First-principles data

Calculations on KLuMnSe3 (space group Cmcm) with HSE yield a calculated smallest direct gap of 3.06 eV.
Calculations on Eu9O8Cl2 (space group R-3m) with GGA-PBE yield a magnetic moment of 3.30 μB/atom.
With an optimally tuned hybrid (PBE-based), we obtain for tetragonal lithium magnesium nitride (space group P4$_{2}$/mmc) a min. direct gap minus E$_{g}$ (optimally tuned hybrid DFT) of 0.01 eV, an optimally tuned short-range exact-exchange fraction of 25.2 % and a quadratic spread of the Wannier function used to tune the functional of 1.52 Å².
Calculations on tetragonal Sc$_{3}$W$_{15}$In$_{2}$ (space group P4/mmm) with GGA-PBE yield a largest local moment of 0.29 μB, a magnetisation μ$_{0M}$ of 0.01 T, a Fermi-level spin polarization magnitude of 3 % and an energetic preference for ferromagnetism over the lowest-lying alternative ordering of 0.0 meV per magnetic atom.
Calculations on tetragonal Th$_{2}$SnO$_{2}$ (space group I4/mmm) with GGA-PBE yield a magnetic moment of 0.00 μB/atom.
With HSE, we obtain for monoclinic cesium dihydrogen phosphate (space group P2$_{1}$/m) a calculated smallest direct gap of 7.39 eV.
With r²SCAN, we obtain for tetragonal SrFe$_{2}$Se$_{4}$ (space group I-4) a magnetic moment of 0.00 μB/atom.
Calculations on monoclinic Na$_{2}$Ag$_{4}$S$_{3}$ (space group C2/m) with HSE yield a calculated smallest direct gap of 0.64 eV.